First-principles data

With PBEsol ΔSCF on r2SCAN+rVV10 geometries, we obtain for a surface Zn atom (bonded to 2 O and F, and to 2 F of the adsorbate; 2.5 Å below the adsorbate-free surface's top heavy atom) beside reacted NF3 (split into NO (with O from the slab, with no bond to the surface) and 3 × F (on Zn)) on fluorinated w-ZnO(10-10), 11.9 F nm⁻² (0.75 nm⁻² coverage) (remark: its lab check passed, but had no case like this; the surface is metastable, as it has a lower form; other products may be lower) a core-level Zn 2p3/2 binding-energy shift (relative to the substrate's own line) of 0.63 eV.